First-principles data

clean W(110) versus hydroxylated monoclinic ZrO2(-111) with bridging OH at 4.5 per nm², initial uptake of tetrakis(dimethylamido)hafnium after the inhibitor (dimethylamino)trimethylsilane (100 Pa; a layer with a one-molecule gap in each cell wherever it stays), precursor at 10 Pa by transition-state theory on optB88-vdW//r2SCAN+rVV10 (no better than guessing on published processes) (remark: r2SCAN+rVV10 missed its lab check on sticking probabilities; first steps on ideal surfaces, not a film's selectivity; this approach missed its lab check on selectivity; uptake on W(110) may be too high) => log10 of the uptake rate on W(110) over that on ZrO2 (150 °C) 4.7